r²SCAN run on BeTe2Zn (#115), (100) slab finished: surface energy = 0.36 J/m2
r²SCAN run on Co45Pt15N8 (P-3m1) finished: volume = 11.3 Å³/atom
r2SCAN, without spin-orbit coupling run on Al6Be8GeMg3N16Si (#156) finished: mean electron effective mass = 0.62 m_e
r2SCAN+U run on Co7CuMo8O48Sr16 (#2) finished: net magnetic moment = 0.03 μB/atom
r²SCAN run on K24Ir8O33 (Amm2) (remark: the crystal is unstable) finished: energy to give off O2 = 0.90 eV per molecule
r2SCAN+rVV10 run on LiBe2InTe4 (I-42m) finished: bulk modulus = 44 GPa
r²SCAN run on Al7Cu24Sc (#225), (331) slab finished: surface energy = 1.69 J/m2
r²SCAN run on Ru2Si2Sm (#129) (remark: 4f moments left out) finished: net magnetic moment = 0.00 μB/atom
HSE run on O7Y3 (#8) finished: calculated band gap = 1.61 eV
r²SCAN run on HfPd2 (#139) finished: net magnetic moment = 0.00 μB/atom
r²SCAN run on Cu2GeHfSiZr (#107) finished: volume = 15.7 Å³/atom
r2SCAN+rVV10 run on Ba9Bi2Te6 (#14) finished: volume = 44.9 Å³/atom
r²SCAN run on Ge8Ni8Th3 (#139), (001) slab, spin-paired calculation finished: work function = 4.69 eV
HSE run on GaVO4 (C2/m) finished: calculated band gap = 3.71 eV
r²SCAN run on B2LaRh2 (#139), (001) slab finished: adsorption energy of whole CH4 in r2SCAN = -0.13 eV
r²SCAN run on AlO6Y3 (#36) finished: net magnetic moment = 0.00 μB/atom